First-principles data

crystal & system & method & remark & result \\
\hline
Si-terminated PtSi(011) slab (axes b < a < c) carrying adsorbed CH2CCHCCH & - & r2SCAN+rVV10//rev-vdW-DF2 & the same calculation in rev-vdW-DF2 missed its lab check & surface binding energy of the adsorbate, E_b (negative if bound) -3.79 eV; ΔE_form (ref. CH4(g) and H2(g)) 6.54 eV \\
SiH2Cl2 adsorbed on bare β-Si3N4(0001) & coverage 0.67 per nm², intact & r2SCAN+rVV10 & not checked against measurements; partly dissociated, with a bond stretched by over 18%; the surface is metastable, as it has a lower form; at best metastable, as a reacted form is lower in r2SCAN+rVV10 & adsorption energy, negative when adsorption is favourable -3.48 eV \\
aniline adsorbed on Si(111), with one CH3 on each top Si atom & coverage 0.87 per nm², intact & r2SCAN+rVV10 & not checked against measurements & adsorption energy, negative when adsorption is favourable -0.44 eV \\
ZrCp(NMe2)3 adsorbed on AlN(0001), with NH2 on three in four of the top Al atoms and NH3 on the rest & coverage 1.00 per nm², intact & RPBE-D3//r2SCAN+rVV10 & not checked against measurements; the slab has an unscreened polarization field & adsorption energy, negative when adsorption is favourable -0.80 eV \\
CHCOH adsorbed on Ru(10-15) & - & RPBE//rev-vdW-DF2 & the same calculation in rev-vdW-DF2 missed its lab check & surface binding energy of the adsorbate, E_b (negative if bound) -2.87 eV; formation energy referenced to gas-phase CH4, H2O and H2 2.77 eV \\
SiH(NMe2)3 adsorbed on bare Ge(100), with buckled dimers (p(2×2)) & coverage 0.78 per nm², intact & HSE06-D3//r2SCAN+rVV10 & the same calculation in r2SCAN+rVV10 missed its lab check & adsorption energy, negative when adsorption is favourable -1.64 eV \\
ClF3/hydroxylated m-HfO2(-111), OH density 2.3 nm⁻² terminal and 2.3 nm⁻² bridging & coverage 0.76 per nm², intact & RPBE-D3//r2SCAN+rVV10 & not checked against measurements; partly dissociated, with a bond stretched by over 18%; at best metastable, as a reacted form is lower in r2SCAN+rVV10 & adsorption energy, negative when adsorption is favourable -1.45 eV \\
B(NMe2)3 adsorbed on bare Cu(111) & coverage 1.14 per nm², intact & r2SCAN+rVV10 & this method missed its lab check & adsorption energy, negative when adsorption is favourable -1.00 eV \\
HF adsorbed on α-cristobalite SiO2(101) with 4.9 × 10¹⁴ single silanols per cm² & coverage 0.61 per nm², intact & RPBE-D3//r2SCAN+rVV10 & the same calculation in r2SCAN+rVV10 missed its lab check & adsorption energy, negative when adsorption is favourable -0.53 eV \\
SiH3(NEt2) adsorbed on amorphous Al2O3 with 7.2 OH per nm² & coverage 0.90 per nm², intact & HSE06-D3//r2SCAN+rVV10 & not checked against measurements; one small patch, and a learned potential made the glass; the surface is metastable, as it has a lower form & adsorption energy, negative when adsorption is favourable -1.23 eV \\
PH3 on bare La2O3(0001) in its hexagonal polymorph & coverage 0.83 per nm², intact & RPBE-D3//r2SCAN+rVV10 & not checked against measurements & adsorption energy, negative when adsorption is favourable -0.33 eV \\
O2 adsorbed on hydroxylated wurtzite ZnO(0001) with 5.6 bridging OH per nm² & coverage 0.92 per nm², intact & ωB97M-V//r2SCAN+rVV10 & not checked against measurements; the slab has an unscreened polarization field & adsorption energy, negative when adsorption is favourable -0.15 eV \\
CH3C(CH3)O on Si/Ti-terminated Ti5Si3(0001) & - & rev-vdW-DF2 & this method missed its lab check; the program warned about an electronic state & surface binding energy of the adsorbate, E_b (negative if bound) -2.72 eV; formation energy referenced to gas-phase CH4, H2O and H2 0.14 eV \\
MoO2Cl2 adsorbed on bare bixbyite Y2O3(111) & coverage 0.52 per nm², intact & rev-vdW-DF2//r2SCAN+rVV10 & not checked against measurements; partly dissociated, with a bond stretched by over 18%; at best metastable, as a reacted form is lower in r2SCAN+rVV10 & adsorption energy, negative when adsorption is favourable -2.95 eV \\
CH3C(CH2)CH3 adsorbed on Si-terminated Mo5Si3(110) & - & rev-vdW-DF2 & this method missed its lab check & surface binding energy of the adsorbate, E_b (negative if bound) -1.36 eV; ΔE_form (ref. CH4(g) and H2(g)) 1.93 eV \\
adsorbed CH3NCH2 on the Si-terminated (011) surface of MnP-type RhSi (axis convention b < a < c) & - & rev-vdW-DF2 & this method missed its lab check & surface binding energy of the adsorbate, E_b (negative if bound) -1.48 eV; formation energy referenced to gas-phase CH4, NH3 and H2 1.63 eV \\